Calculated properties

Task: estimate the r²SCAN result for CsKZrF6 [P312, no. 149] (under biaxial strain of -4.5% in the (10-10) plane).
Answer: lattice constant c 5.527 Å, density 3.162 g/cm³, mean distance to the nearest neighbour 2.184 Å, shortest distance from F to its first shell of neighbours 2.014 Å, longest distance from F to its first shell of neighbours 2.020 Å and strain normal to the (10-10) plane 4.226 %

Q: What does r²SCAN give for InGa5Sb6 [P3m1, no. 156] (under biaxial strain of -1% in the (10-10) plane)?
A: The lattice constant c is 21.46 Å, the density is 5.614 g/cm³, the mean distance to the nearest neighbour is 2.656 Å, the shortest distance from In to its first shell of neighbours is 2.745 Å, the longest distance from In to its first shell of neighbours is 2.807 Å and the strain normal to the (10-10) plane is 0.576 %.

Q: What does r²SCAN give for Ag5Al [P4/mmm] (-0.75% uniaxial strain along [100])?
A: The lattice constant c is 12.00 Å, the density is 9.288 g/cm³, the mean distance to the nearest neighbour is 2.832 Å, the shortest distance from Ag to its first shell of neighbours is 2.772 Å, the longest distance from Ag to its first shell of neighbours is 2.934 Å and the mean transverse strain is 0.265 %.

Task: estimate the HSE06 result for B5PAsSb3 [R3m, no. 160] (under biaxial strain of +0.75% in the (10-10) plane).
Answer: lattice constant c 43.77 Å, density 5.476 g/cm³, mean distance to the nearest neighbour 2.112 Å, shortest distance from B to its first shell of neighbours 1.947 Å, longest distance from B to its first shell of neighbours 2.294 Å and strain normal to the (10-10) plane -0.247 %

Task: estimate the r²SCAN result for MoO3 [P6_3, no. 173] (under biaxial strain of +1.2% in the (10-10) plane).
Answer: lattice constant c 4.685 Å, density 4.806 g/cm³, mean distance to the nearest neighbour 1.757 Å, shortest distance from Mo to its first shell of neighbours 1.755 Å, longest distance from Mo to its first shell of neighbours 1.759 Å and strain normal to the (10-10) plane -0.575 %
In the lab, unstrained MoO3 (Pnma) shows a density of 4.696 g/cm³ (299 K).

Task: estimate the HSE06 result for Mg6SeTe5 [R3, no. 146] (under biaxial strain of +3% in the (10-10) plane).
Answer: lattice constant c 22.67 Å, density 3.566 g/cm³, mean distance to the nearest neighbour 2.736 Å, shortest distance from Te to its first shell of neighbours 2.792 Å, longest distance from Te to its first shell of neighbours 2.860 Å and strain normal to the (10-10) plane -2.599 %

Q: What does r²SCAN give for MgCdSi2As4 [I-4] (-1.2% uniaxial strain along [110])?
A: The lattice constant c is 10.90 Å, the density is 4.342 g/cm³, the mean distance to the nearest neighbour is 2.423 Å, the shortest distance from Mg to its first shell of neighbours is 2.597 Å, the longest distance from Mg to its first shell of neighbours is 2.606 Å and the mean transverse strain is 0.385 %.

Task: estimate the r²SCAN result for AgCu2AlS4 [I-42m, no. 121] (remark: doubtful: two programs disagree under PBEsol).
Answer: lattice constant c 10.39 Å and mean distance from the Al site to its 4 nearest neighbours 2.259 Å

Q: What does PBEsol give for Sb3AlAs4 [P3m1] (remark: doubtful)?
A: The lattice constant c is 18.35 Å.

Task: estimate the r²SCAN result for MgWRh2 [P4/mmm, no. 123] (under biaxial strain of +1.5% in the (100) plane).
Answer: lattice constant c 7.255 Å, density 11.41 g/cm³, mean distance to the nearest neighbour 2.709 Å, shortest distance from W to its first shell of neighbours 2.689 Å, longest distance from W to its first shell of neighbours 2.917 Å and strain normal to the (100) plane -0.991 %

Q: What does r²SCAN give for Al2BP2As [P3m1] (-1% biaxial strain in the (10-10) plane)?
A: The lattice constant c is 9.126 Å, the density is 3.090 g/cm³, the mean distance to the nearest neighbour is 2.176 Å, the shortest distance from P to its first shell of neighbours is 1.959 Å, the longest distance from P to its first shell of neighbours is 2.337 Å and the strain normal to the (10-10) plane is 0.605 %.

Task: estimate the HSE06 result for KIF2 [P63/mmc] (remark: doubtful: two programs disagree under PBEsol).
Answer: lattice constant c 12.61 Å

Q: What does r²SCAN+D3(BJ) give for SiSbH [P3m1, no. 156] (remark: doubtful: two programs disagree under rev-vdW-DF2)?
A: The lattice constant c is 5.046 Å.

Q: What does r²SCAN give for B6P2AsSb3 [P3m1, no. 156] (under biaxial strain of -0.8% in the (10-10) plane)?
A: The lattice constant c is 17.19 Å, the density is 5.243 g/cm³, the mean distance to the nearest neighbour is 2.070 Å, the shortest distance from B to its first shell of neighbours is 1.944 Å, the longest distance from B to its first shell of neighbours is 2.281 Å and the strain normal to the (10-10) plane is 0.220 %.

Task: estimate the r²SCAN result for InB4NAs4 [R3m, no. 160] (under biaxial strain of -1.2% in the (10-10) plane).
Answer: lattice constant c 41.66 Å, density 5.631 g/cm³, mean distance to the nearest neighbour 1.958 Å, shortest distance from B to its first shell of neighbours 1.534 Å, longest distance from B to its first shell of neighbours 2.085 Å and strain normal to the (10-10) plane 0.450 %

Task: estimate the r²SCAN result for PdPbF6 [R-3, no. 148] (under biaxial strain of +1% in the (0001) plane).
Answer: lattice constant c 15.06 Å, density 5.681 g/cm³, mean distance to the nearest neighbour 1.986 Å, shortest distance from Pb to its first shell of neighbours 2.460 Å, longest distance from Pb to its first shell of neighbours 2.460 Å and strain normal to the (0001) plane -0.738 %